Q: What does B2GP-PLYP-D3(BJ)//ωB97X-D3(BJ) give for the dissociative attachment process e + CF3OCHF2 → H + CF3OCF2⁻ in the gas phase (parent molecule: difluoromethyl trifluoromethyl ether) (remark: not checked against measurements)?
A: The thermochemical threshold at 0 K is 2.20 eV.

Q: What does r2SCAN+rVV10 on r2SCAN geometries give for the recoil ejection of H from the surface of Si(111), with one OH on each top Si atom (H atom 0.01 Å below the topmost atom, with 1 H-O bond to the surface, recoil along the outward surface normal, 1.15 nm² cell, 0 K) (remark: the same calculation in r2SCAN missed its lab check on differences between elements' cohesive energies)?
A: The energy to remove a neutral H atom to infinity without relaxation is 4.54 eV.

Q: What does B3LYP-D4/C-PCM with no outer waters give for PtCl2(OH)3(H2O)⁻ (aq) (geometry: octahedral, multiplicity: 1)?
A: The maximum harmonic frequency ω_max is 3758 cm⁻¹.

Task: estimate the HSE06 result for a lithium-on-aluminum substitution in α-aluminum(III) oxide in R-3c (lowest-energy configuration for each charge state) (remark: not checked against measurements).
Answer: relaxation volume in charge state -1 with the Fermi level at the valence band maximum 4.0 Å^3 and V_rel (q = -1, EF = CBM) -4.2 Å^3

Q: What does LDA on rescaled PBEsol geometries give for the close-packed B-type step (triangular microfacet) on the (111) surface of aluminium in Fm-3m (single-layer height, without reconstruction) (remark: not checked against measurements; not resolved from the numerical error)?
A: The step-step interaction coefficient A (energy per unit length A/w², terrace width w) is -200 meV Å.

Task: estimate the DD-RSH-CAM result for a platinum interstitial defect in B-ditantalum pentoxide (remark: a lower state may be missing; spin-orbit coupling matters here, and is left out; less sure for a partly filled d or f shell; this method missed its lab check).
Answer: transition level (+2/+4) above Ev 3.19 eV, transition level (+2/+4) below Ec 2.46 eV, transition level (0/+2) above Ev 3.53 eV and transition level (0/+2) below Ec 2.12 eV

Q: What does harmonic transition-state theory on optB88-vdW//rev-vdW-DF2 give for the elementary step Ta(NH2)Cl* → Ta(NH)Cl* + H* on the N-terminated (10-11) surface of ε-phase TaN (remark: the same calculation in rev-vdW-DF2 missed its lab check on barriers)?
A: The log10(kf/s⁻¹) at 200 °C is 5.3, the log10(kf/s⁻¹) at 300 °C is 6.6, the log10(kf/s⁻¹) at 400 °C is 7.6 and the log10 of the backward rate constant in site⁻¹ s⁻¹ at 300 °C and unit coverages is -3.4.

Q: What does optB88-vdW//rev-vdW-DF2 give for Rh(CH3C(O)CHC(CH2)O) adsorbed on Si-terminated MnP-type RhSi(011) (axes b < a < c) (remark: the same calculation in rev-vdW-DF2 missed its lab check)?
A: The E_form using solid Rh and CH4, H2O and H2 gases as references is 4.13 eV.

Q: What does ωB97M-V//ωB97X-D3(BJ) give for gaseous ZrEt⁺ (rearranged, cation of: ethylzirconium)?
A: The ground-state 2S + 1 value is 3.

Task: estimate the harmonic transition-state theory on RPBE//rev-vdW-DF2 result for the reaction SiICH2CHCH2* → CH2CHCH2* + SiI* on Si-terminated IrSi(011) (axes b < a < c).
Answer: log10(kf/s⁻¹) at 200 °C 3.5, log10(kf/s⁻¹) at 300 °C 5.3 and log10(kf/s⁻¹) at 400 °C 6.6

Q: What does r2SCAN+rVV10 give for HfO2 in the tetragonal P42/nmc phase (epitaxial constraint: polar phase (001), biaxial strain 0%, orientation chosen by lowest energy for this phase) (remark: not checked against measurements)?
A: The theoretical bandgap energy is 5.22 eV.

Task: estimate the PBEsol ΔSCF on r2SCAN+rVV10 geometries result for a Si atom (bonded to 3 Cl and Si; one of 2 alike) of intact adsorbed Si2Cl6 on pristine Rh(111) (coverage = 1.01/nm2) (remark: not checked against measurements; at best metastable, as a reacted form is lower).
Answer: Si 2p3/2 CLS (reference: Si bonded to 3 Cl and Si in Si2Cl6 gas, adsorbate-free surface WF added) -1.55 eV

Task: estimate the rev-vdW-DF2//r2SCAN+rVV10 result for acetic acid adsorbed on Ge(100)-(2×1), with one OH and one H on each dimer, and every OH on the same side of the row (coverage 0.78 × 10¹⁴ cm⁻², molecular state) (remark: not checked against measurements).
Answer: adsorption energy, defined as E(adsorbate/surface) − E(surface) − E(free adsorbate) -0.84 eV

Q: What does r2SCAN+rVV10 give for Te-substituted ZrO2 (monoclinic, P21/c) with a Te cation fraction of 12.5% (fully relaxed Zr28Te4O64 supercell, one special quasi-random structure)?
A: The unit-cell angle β is 99.0 deg and the cell volume normalised by the number of cation sites is 35.90 Å^3.

Q: What does r2SCAN with semicore states give for an O atom (bonded to 4 In at 2.12 to 2.45 Å) in low-density amorphous structure of InGaZnO4 at 5.53 grams per cubic centimetre (quenched structure 6, no defects) (remark: such values missed their lab check; a learned potential made the glass)?
A: The ¹⁷O quadrupolar coupling constant C_Q is 3.37 MHz.

Task: estimate the LAK on r2SCAN geometries result for an O atom (bonded to 1 In and 3 Zn; 3.29 Å from the defect) at an O vacancy holding one H (charge -1; as H on metal; the missing O was bonded to 1 In, 1 Ga and 2 Zn; nearest metals Zn at 2.1 Å, In at 2.3 Å, Zn at 2.3 Å, Ga at 2.5 Å and Ga at 3.4 Å) in amorphous multicomponent oxide with In, Ga and Zn cations in a mole ratio of 1:1:2 (remark: such values missed their lab check; a learned potential made the glass; metals trap two of the electrons, and in HSE06 such forms are almost never as stable as charge +1; includes a lasting rearrangement of the glass; the sign means little, as η is near 1).
Answer: ¹⁷O quadrupolar coupling constant C_Q -3.49 MHz

Task: estimate the LAK on r2SCAN geometries result for an O atom (bonded to 2 Ga and 1 Zn; 2.85 Å from the defect) at an O vacancy holding two H (charge 0; as two H on metals; the missing O was bonded to 3 Ga; nearest metals Ga at 1.8 Å, Ga at 2.0 Å, Ga at 2.4 Å, Ga at 2.8 Å and Zn at 3.2 Å) in amorphous multicomponent oxide with In, Ga and Zn cations in a mole ratio of 1:4:1 (remark: such values missed their lab check; a learned potential made the glass).
Answer: ¹⁷O quadrupolar coupling constant C_Q 4.83 MHz

Q: What does transition-state theory on optB88-vdW//r2SCAN+rVV10 give for the reaction HfCp(NMe2)3 → C11H22HfN3* + H* (by C-H scission; HfCp(NMe2)3 = (cyclopentadienyl)tris(dimethylamido)hafnium) at a full inhibitor layer of pyrrole (bound by pyrrole → C4H4N* + ½ H2; 4.7 per nm²) on bare W(110) surface (lateral cell area 1.48 nm², under 10 Pa of gas) (remark: not checked against measurements; a product has no bond to the surface, and might desorb; assumes that the H is carried off; with estimated vibrations)?
A: The log10(r_net / s⁻¹) per site at 150 °C, competing reactions neglected is -14.3, the log10(r_net / s⁻¹) per site at 250 °C, competing reactions neglected is -12.9 and the log10(r_net / s⁻¹) per site at 350 °C, competing reactions neglected is -11.9.

Q: What does r2SCAN-D4/SMD//B3LYP-D4 with no outer waters give for the aqueous half-reaction [MoF2(OH)3(H2O)]⁻ + H⁺ + e⁻ ⇌ [MoF2(OH)2(H2O)2]⁻ (remark: the same calculation in ωB97M-V/SMD missed its lab check; the method's mean absolute error on like measurements is 0.26 V)?
A: The standard reduction potential on the SHE scale is -0.85 V.

Q: What does r2SCAN give for Si3Ge (P-4m2) doped with arsenic to 1.9×10²⁰ cm⁻³ (1.56% of the germanium sites) (ordered alloy, periodic dopants in charge state q = 0, undoped lattice parameters from r2SCAN, w/o SOC) (remark: not checked against measurements; the sampled k-points may miss some valleys)?
A: The EF − EC (undoped host with the same number of electrons in jellium) is 0.225 eV.

Q: What does transition-state theory on ωB97M-V//r2SCAN+rVV10 give for the reaction O-ZrCl3* + H2O → O-ZrCl2(OH)* + HCl (co-reactant's ligand exchange; following O-H* + ZrCl4 → O-ZrCl3* + HCl; the grafted Zr is bonded to one O and one OH of the surface) on α-cristobalite SiO2(101) with 4.9 single silanols per nm² (1.63 nm² cell) (remark: r2SCAN+rVV10 missed its lab check on barriers; the products lie above the transition state)?
A: The log10 of the rate constant in s⁻¹ from the adsorbed state at 400 °C is 7.0.

Q: What does transition-state theory on rev-vdW-DF2//r2SCAN+rVV10 give for the reaction MoO2Cl2 → MoO2Cl* + Cl* at a full inhibitor layer of 3-hexyne (bound by hexyne → C6H9* + ½ H2; 2.7 per nm²), less one molecule per cell, on bare Cu(111) surface (lateral cell area 1.48 nm², under 10 Pa of gas) (remark: not checked against measurements; from a constrained structure, not a true saddle; the inhibitors move aside, over an unknown barrier; with estimated vibrations)?
A: The log10 kr (reverse reaction, kr in s⁻¹) at 400 °C is 10.9 and the log10 of the forward rate per site in s⁻¹ at 400 °C, ignoring the reverse reaction is 4.2.

Q: What does RPBE give for a single Ru adatom on Mo(110) with 0.25 ML Sn substituted into the top layer (remark: the same calculation in r2SCAN+rVV10 missed its lab check on metal adatoms; the added element's arrangement is assumed)?
A: The adatom adsorption energy E_ads (gas-phase atom as zero, negative if bound) is -4.921 eV.

Q: What does HSE06-D3(BJ)//r2SCAN+rVV10 give for the reaction AlI* + 2 F* → AlF2I(g) at the added Al atom (originally bonded to 5 F) on (01-12) face of α-AlF3 after addition of one AlF3 formula unit (simulation cell with a 1.92 nm² cross-section parallel to the surface) (remark: not checked against measurements)?
A: The energy cost of releasing the etch product from the surface into the gas phase is 3.07 eV.

Q: What does r2SCAN+rVV10//rev-vdW-DF2 give for CH3CC/Ir(111) (remark: the same calculation in rev-vdW-DF2 missed its lab check)?
A: The formation energy w.r.t. CH4(g) + H2(g) is 2.94 eV.

Q: What does HSE06 on r2SCAN+rVV10 geometries give for an unsupported 4-cation-layer (001) slab cleaved from ferroelectric o-Hf0.5Zr0.5O2 (Pca21) (polar axis: c, ordering: alternate Hf and Zr planes, adsorbates per 26 Å²: 1 OH⁻ on positive face, 1 H⁺ on negative face) (remark: not checked against measurements; rough, as the bare film leaves this phase)?
A: The adsorption energy ΔE_ads of H2O on the bare slab, normalized per pair of surface charges added (negative if stabilizing) is -0.547 eV.

Q: What does HSE06 give for the fluorine–magnesium complex (F_O–Mg_In) in bixbyite diindium trioxide (charge +1, spin 1/2, on the In site with 6 O at a mean 2.18 Å, about C1 symmetry, nucleus: In with 6 O at 2.12 to 2.29 Å, 2.29 Å from the atom with the most spin) (remark: the isotropic part lacks core polarization)?
A: The ¹¹⁵In isotropic hyperfine constant is -53.2 MHz and the b(¹¹⁵In) (A∥ = a + 2b) is -2.32 MHz.

Task: estimate the HSE06 result for a Ge dangling bond backed by two Si and one Ge near the interface of SiO2 on relaxed Si0.25Ge0.75(001) (1.4 angstroms inside the Si0.25Ge0.75 from interface 1) (remark: one site in one model; this method failed its lab check on Si and SiC).
Answer: defect transition level (0/-1) above EV of Si0.25Ge0.75 0.51 eV, energy from the 0/-1 defect transition level up to the Si0.25Ge0.75 CBM 0.32 eV, 0/-1 CTL referenced to the VBM of amorphous SiO2 4.87 eV and Ec − E(0/-1), amorphous SiO2 2.61 eV

Task: estimate the PBEsol ΔSCF on r2SCAN+rVV10 geometries result for a Si atom (bonded to H and Cl, and to 2 Ni of the surface) of intact adsorbed SiH3Cl on bare NiAl(110) (coverage 1.08 per nm²) (remark: not checked against measurements; partly dissociated, with a bond stretched by over 18%; at best metastable, as a reacted form is lower).
Answer: shift in Si 2p3/2 binding energy from that of Si bonded to 3 H and Cl in SiH3Cl vapor, after adding the surface's pre-adsorption work function -2.42 eV

Task: estimate the PBEsol result for perovskite SrTiO3 with 1 Zr for Ti in 4 formula units ((001) film clamped to the lattice of SrRuO3, space group P1, pseudocubic axes a ≤ b, single domain at 0 K and fixed strain) (remark: the same calculation in r2SCAN+rVV10 missed its lab check; functionals give different space groups; for one orientation of the dopants; the cell is polar, so this may be a frozen ferroelectric's response; omits the quantum motion that keeps real SrTiO3 non-polar).
Answer: lowest principal static dielectric constant 45.1, middle eigenvalue of ε_static 433 and highest principal value of the static permittivity tensor 463

Task: estimate the r2SCAN-D4//ωB97X-D3(BJ) result for the gas-phase dissociative electron attachment e⁻ + InMe(OEt) → InMe + OEt⁻ (remark: not checked against measurements).
Answer: thermochemical threshold at 0 K 0.38 eV

Q: What does ωB97M-V//ωB97X-D3(BJ) give for gaseous Nb(NH2)4⁻ (triplet, anion of: tetraamidoniobium) (remark: a ground state's spin is unsure; the ion is at best metastable)?
A: The ΔE_elec(singlet − triplet) is 0.06 eV.